First-principles data

| compound | system | theory | remark | result |
|---|---|---|---|---|
| CuAu-type InGaAs₂ | vacancy on the gallium sublattice, overall spin moment 0 μB when the defect charge is -1, 1 μB when it is -2 | DFT-HSE06 | the spin is unsure; may be a broken-symmetry spin state | (-/2-) level relative to the valence band maximum 0.35 eV; (-/2-) level's depth below the conduction band minimum 0.28 eV |
| (111)-oriented CoSi₂ with a bare surface ending in the atomic planes Si, Co, Si | C atom (bonded to O and 2 C, and to Co of the surface) of intact adsorbed acetylacetone (enol), surface concentration Γ = 0.91 nm⁻² | r2SCAN on r2SCAN+rVV10 geometries | - | ground-state QTAIM charge of C 0.26 e; C Bader charge (core-hole state, incl. hole charge) -0.58 e; increase in the adsorbate's Bader electron population with the core hole (an overestimate of the charge transfer) 0.74 |